Q: What does r2SCAN give for the monoclinic intermetallic Sr₂AuPb₂(001) surface in C2/m?
A: The surface energy is 0.54 J/m2.

Task: estimate the r2SCAN result for the hexagonal intermetallic MnFeGa(101̄0) surface in P6₃/mmc.
Answer: surface energy 1.75 J/m2

Task: estimate the r2SCAN result for monoclinic HfSnO₄ (hafnium tin oxide) in P2/c.
Answer: density 8.27 g/cm³, energy above competing phases 31 meV/atom and cohesive energy 6.30 eV/atom

Q: What does diffusion Monte Carlo on cohesion (with LDA's fixed nodes) give for chalcopyrite MgSiP2 in I-42d?
A: The cohesive energy by diffusion Monte Carlo is 3.78 eV per atom.

Q: What does r2SCAN give for orthorhombic intermetallic Sr₂NiRh₂ in Cmce (remark: the magnetic order is undecided)?
A: The largest atomic moment is 0.72 μB, the magnetisation is 0.00 T, the size of the spin polarisation at Fermi level is 0.00 % and the lead of parallel spins over the best other order is -4 meV per magnetic atom.

Task: estimate the r2SCAN result for ilmenite-type MgTiO₃.
Answer: density 3.90 g/cm³, energy above competing phases -20 meV/atom and cohesive energy 6.22 eV/atom
Measurements on MgTiO3 (R-3) find a density of 4 g/cm³ (hexagonal, approximate).

Q: What does r2SCAN give for monoclinic LiBeN (lithium beryllium nitride) in P2₁/c?
A: The shear modulus is 71 GPa and the Young's modulus is 171 GPa.

Task: estimate the r2SCAN result for orthorhombic Ho₃AlC₃ (holmium aluminum carbide) in Pnma.
Answer: volume 15.3 Å³/atom

Task: estimate the r2SCAN+rVV10 result for the (33-1) surface of Cd2ZnTe3 in Cc.
Answer: surface energy 0.39 J/m2

Q: What does r2SCAN give for D019 Mn3Ga in P63/mmc?
A: The volume is 14.5 Å³/atom.

Q: What does r2SCAN give for cubic V₆GeSi in Pm3̄ (remark: the magnetic order is undecided)?
A: The largest atomic moment is 0.16 μB, the magnetisation is 0.15 T, the size of the spin polarisation at Fermi level is 43 % and the lead of parallel spins over the best other order is 4 meV per magnetic atom.

Task: estimate the a learned potential, Reuss's bound at 300 K, on a structure that the potential relaxed and DFT didn't result for triclinic BaAlSi₅O₂N₇ in P1.
Answer: Reuss bulk modulus at 300 K by a learned potential 160.3 GPa

Task: estimate the r2SCAN+rVV10 result for the (001) surface plane of tetragonal Ba₂Sr₂Bi₂O (barium strontium bismuth oxide) in I4/mmm.
Answer: surface energy 0.40 J/m2

Q: What does r2SCAN give for orthorhombic NbMn₂NiP₂ (niobium manganese nickel phosphide) in Pmc2₁?
A: The largest atomic moment is 3.50 μB, the magnetisation is 0.51 T, the size of the spin polarisation at Fermi level is 3 % and the lead of parallel spins over the best other order is -36 meV per magnetic atom.

Q: What does r2SCAN give for tetragonal Mn₂CoB₂ (manganese cobalt boride) in P4/mbm?
A: The magnetic moment is 1.39 μB/atom.

Q: What does r2SCAN give for hexagonal intermetallic NdPtIn in P6̄2m?
A: The shear modulus is 34 GPa and the Young's modulus is 91 GPa.

Q: What does harmonic phonons (r2SCAN, with PBEsol+U's Born charges) give for KNiH3 in P63/mmc?
A: The lowest optical phonon at Γ (negative if imaginary) by r2SCAN is 74 cm⁻¹, the highest phonon at Γ without the LO shift by r2SCAN is 1348 cm⁻¹, the lowest phonon among the waves that double the cell (negative if imaginary) by r2SCAN is 44 cm⁻¹, the most imaginary phonon (negative, or 0 if there is none) by r2SCAN is 0 cm⁻¹, the top of the phonon spectrum by r2SCAN is 1348 cm⁻¹ and the mean phonon frequency by r2SCAN is 670 cm⁻¹.

Q: What does r2SCAN+U give for orthorhombic Ba₃CrO₆ (barium chromium oxide) in Cmc2₁?
A: The volume is 20.2 Å³/atom.

Q: What does r2SCAN give for the (100) surface plane of monoclinic CuMnGaS₃ (copper manganese gallium sulfide) in Cm (remark: may be polar)?
A: The surface energy is 0.66 J/m2.

Q: What does PBEsol+DMFT at 600 K with a fixed double counting give for tetragonal intermetallic MnNiAl₂ in I4/mmm (double counting: fixed, bands: pbesol, kelvin: 600)?
A: The magnetic ions' share of the states at the poorer edge of the gap by DMFT, taken as 0 if there is no gap or a wide band sets it is 0.00 %.

Q: What does PBEsol+DMFT at 600 K give for rhombohedral MgTi₂O₄ (magnesium titanium oxide) in R3m (double counting: following, bands: pbesol, kelvin: 600)?
A: The magnetic ions' share of the states at the poorer edge of the gap by DMFT, taken as 0 if there is no gap or a wide band sets it is 0.00 %.

Q: What does r2SCAN+DMFT at 600 K with a fixed double counting give for orthorhombic Mn₂ZnN (manganese zinc nitride) in Cmcm (double counting: fixed, bands: r2scan, kelvin: 600)?
A: The magnetic ions' share of the states at the poorer edge of the gap by DMFT, taken as 0 if there is no gap or a wide band sets it is 0.00 % and the mean lasting moment of the Mn atoms by DMFT is 2.53 μB.

Task: estimate the r2SCAN+U result for monoclinic CaLaNiMoO₆ in Pc.
Answer: formation energy -2.65 eV/atom

Task: estimate the r2SCAN result for the (022̄1) surface plane of trigonal Ni₂ZnSi₂ (nickel zinc silicide) in P3̄m1 (no spin).
Answer: surface energy 1.51 J/m2